DFT results

crystal & symmetry & case & functional & remark & result \\
\hline
ScHfRhCo & F-43m & (110) facet, t_film = 8.9 Å & r2SCAN meta-GGA & - & density of states within about 0.2 eV of the Fermi level 0.544 states/eV per atom; spin polarisation near the Fermi level -8.30 %; largest spin moment on one atom 1.428 μB \\
Cu3BiS4 & Pmn2_1 & (010) facet, t_film = 13.0 Å & r2SCAN meta-GGA & - & density of states within about 0.2 eV of the Fermi level 0.739 states/eV per atom \\
Pd6NiAl2 & - & (001) film, about 12 Å thick ({110} on the underlying tetragonal axes), with Ga for the outermost Al & r2SCAN meta-GGA & - & density of states within about 0.2 eV of the Fermi level 0.591 states/eV per atom \\
CaFeCoC2 & I-4m2 & (100) facet, t_film = 8.5 Å & HSE06 hybrid DFT & - & density of states within about 0.2 eV of the Fermi level 0.225 states/eV per atom \\
ZrPtPdIn & F-43m & (110) facet, t_film = 4.6 Å & r2SCAN meta-GGA & - & density of states within about 0.2 eV of the Fermi level 0.800 states/eV per atom \\
Mo2CoB2 & - & (100)-oriented slab, about 11 Å thick, with nickel in place of the outermost cobalt & GGA-PBEsol & - & density of states within about 0.2 eV of the Fermi level 0.655 states/eV per atom \\
Sc6RuP2 & P-62m & - & DFT-LDA & - & density of states within about 0.2 eV of the Fermi level 1.175 states/eV per atom \\
SrScHfPt2 & I-4m2 & - & r2SCAN+SOC & - & density of states within about 0.2 eV of the Fermi level 0.809 states/eV per atom \\
VSnO4 & I4_1md & (110) facet, t_film = 4.6 Å & DFT-LDA & - & density of states within about 0.2 eV of the Fermi level 0.228 states/eV per atom; largest spin moment on one atom 0.000 μB \\
PtAg3 & - & (010) film, about 8 Å thick ({110} on the underlying cubic axes) & HSE06 hybrid DFT & doubtful & density of states within about 0.2 eV of the Fermi level 0.172 states/eV per atom \\
Zr3Co2Ga4 & C2/m & (110) facet, t_film = 14.9 Å & r2SCAN+rVV10 & - & density of states within about 0.2 eV of the Fermi level 0.610 states/eV per atom \\
SrCaAu2Zn2 & P-3m1 & (11-20) facet, t_film = 4.5 Å & HSE06 hybrid DFT & - & density of states within about 0.2 eV of the Fermi level 0.577 states/eV per atom \\
ScZr2Zn3 & P4/mmm & (101) facet, t_film = 12.4 Å & GGA-PBEsol & - & density of states within about 0.2 eV of the Fermi level 0.950 states/eV per atom \\
NbMo & Fd-3m & (111) facet, t_film = 11.1 Å & optPBE-vdW & doubtful & density of states within about 0.2 eV of the Fermi level 0.857 states/eV per atom \\
Ag4Cu & - & (0001)-oriented slab, parent-cubic {111} orientation, with a thickness of about 11 Å & HSE06 hybrid DFT & - & density of states within about 0.2 eV of the Fermi level 0.240 states/eV per atom \\
MgEr2 & I4/mmm & - & GGA-PBEsol & doubtful & density of states within about 0.2 eV of the Fermi level 11.59 states/eV per atom; spin polarisation near the Fermi level -93.00 % \\
ordered Mg2.5Zn0.5Ga2 & P4/mmm & (110) facet, t_film = 9.3 Å & rMS-RPBEl & - & density of states within about 0.2 eV of the Fermi level 0.390 states/eV per atom \\
Ir3Rh & I4/mmm & (100) facet, t_film = 5.7 Å & GGA-PBEsol & doubtful & density of states within about 0.2 eV of the Fermi level 1.300 states/eV per atom \\
LaScSe2 & - & (11-20) film, about 12 Å thick (on the ordered crystal's own axes), with Y for the outermost La & HSE06 hybrid DFT & - & density of states within about 0.2 eV of the Fermi level 0.392 states/eV per atom \\
La2Pt3NiIn2 & P3m1 & (11-20) facet, t_film = 6.9 Å & HISS & - & density of states within about 0.2 eV of the Fermi level 0.394 states/eV per atom \\
In8Al & - & (100)-oriented slab, about 10 Å thick, with lead in place of the outermost indium & r2SCAN meta-GGA & doubtful & density of states within about 0.2 eV of the Fermi level 0.448 states/eV per atom \\
In2AsSb & C2/m & (100) surface, 13.5 Å film & HSEsol & - & density of states within about 0.2 eV of the Fermi level 0.419 states/eV per atom \\
Sc4Au2CuGa & R-3m & - & LDA (VWN) & - & density of states within about 0.2 eV of the Fermi level 0.800 states/eV per atom \\
Sr3YZn4 & P4/mmm & (110) surface, 10.6 Å film & HISS & - & density of states within about 0.2 eV of the Fermi level 0.674 states/eV per atom \\
Au6Sn2Bi & C2/c & (001) facet, t_film = 14.0 Å & HSE06 hybrid DFT & - & density of states within about 0.2 eV of the Fermi level 0.286 states/eV per atom \\
ScCoPtGa & F-43m & (110) facet, t_film = 6.5 Å & r2SCAN meta-GGA & - & density of states within about 0.2 eV of the Fermi level 0.504 states/eV per atom; spin polarisation near the Fermi level -6.36 %; largest spin moment on one atom 1.535 μB \\
RhPt4 & - & (110)-oriented slab, t_film ≈ 9 Å, surface ∥ parent {210}_cubic, outermost Pt → Pd & DFT-LDA & - & density of states within about 0.2 eV of the Fermi level 1.781 states/eV per atom \\
Heusler ScPd2Sn & - & (110) facet, t_film = 9.2 Å & r2SCAN meta-GGA & - & density of states within about 0.2 eV of the Fermi level 0.614 states/eV per atom \\
NiSn6Bi & C2/m & (110) facet, t_film = 10.3 Å & DFT-LDA & - & density of states within about 0.2 eV of the Fermi level 0.479 states/eV per atom \\
PtSbAs & P2_1/c & (001) facet, t_film = 6.3 Å & TM & - & density of states within about 0.2 eV of the Fermi level 0.428 states/eV per atom \\
CrIr5 & Cmmm & - & GGA-PBEsol & - & density of states within about 0.2 eV of the Fermi level 0.777 states/eV per atom; spin polarisation near the Fermi level 19.41 %; shear modulus (Hill average) 237.6 GPa; Young's modulus (Hill average) 584.9 GPa; largest spin moment on one atom 1.150 μB; Poisson's ratio (Hill average) 0.231 \\
LaNi4Zn2 & I4/mmm & - & GGA-PBEsol & - & density of states within about 0.2 eV of the Fermi level 0.711 states/eV per atom; shear modulus (Hill average) 45.19 GPa; Young's modulus (Hill average) 121.6 GPa; elastic constant C11 193.8 GPa; elastic constant C12 115.1 GPa; elastic constant C13 91.97 GPa \\